| compound | symmetry | system | functional | result |
|---|---|---|---|---|
| Ba1 Ga2 Ir1 (10-10) surface | P6_3/mmc | 7.4 Å thick | SG4 | DOS within ~0.2 eV of E_F 0.982 states/eV per atom |
| Ge1 Ir1 Mg1 Ru1 | F-43m | neutral Ir-on-Ru antisite, periodic cell with 32 atoms | GGA-PBEsol | DOS within ~0.4 eV of E_F 0.390 states/eV per atom |
| Ga2 Pd6 Sc1 | C2/m | - | PET-OMat-S (machine-learned potential) | bulk modulus K 136 GPa |
| Bi2 Ni3 Te2 | - | (001) film, roughly 12 angstroms thick, using the ordered phase's crystallographic axes, outermost bismuth atoms replaced by phosphorus | PBEsol+DMFT | max. long-lived d moment (PM state) 0.113 μB; maximum instantaneous local moment of a d shell 1.016 μB; quasi-particle mass in units of the bare band mass 1.281 |
| F6 In1 Pt1 | C2/m | sheet, number of layers: 2 | rVV10 | cleavage energy 0.31 J m-2 |
| O8 Ti3 W1 | P2 | - | GGA-PBEsol | theoretical band-gap energy 0.00 eV |
| As2 Ba5 | C2/c | - | optB88-vdW | DOS within ~0.4 eV of E_F 0.961 states/eV per atom |
| Co3 Si1 (100) surface | Pmmn | 5.9 Å thick | PBEsol+DMFT | max. long-lived d moment (PM state) 0.669 μB; maximum instantaneous local moment of a d shell 1.552 μB; quasi-particle mass in units of the bare band mass 2.028 |
| Ag1 C2 N3 | Pnma | Se substitutional on C (site 2 of 2), 1/16 substitution | r²SCAN | substitutional energy 2.23 eV |
| Al2 Ca2 O5 | Ima2 | Zn substitutional on Al (6-fold site), 1/8 substitution | r²SCAN | cell parameter a 14.45 Å; b-axis lattice constant 5.491 Å; lattice parameter c 5.210 Å; average bond length at the dopant site (6 nearest neighbors) 2.071 Å; atomic volume change ΔΩ/Ω_0 1.806 % |
| Ir1 Mn1 Ti1 Zn1 (110) surface | F-43m | 8.5 Å thick | GGA-PBEsol | net magnetic moment μ 0.64 μ_B/atom |
| Bi1 I1 O2 Ra1 | Cmcm | Te substitutional on I, 1/8 substitution | r²SCAN+D4 | net μ_spin per cell 1 μB; maximum local spin moment 0.715 μB |
| I6 Pb5 S2 | C2/m | sheet, number of layers: 2 | rVV10 | electron effective mass 0.34 m_e |
| CsAuF6 | R-3m | (11-20) surface, 12.1 Å film | r²SCAN | surface energy γ 0.10 J m-2 |
| H2 S2 Se1 Th2 | R-3m | sheet, number of layers: 3 | r²SCAN+rVV10 | electron effective mass 0.65 m_e |
| Zr2N2Te | Cmcm | - | r²SCAN | atomic volume 16.8 Å³/atom |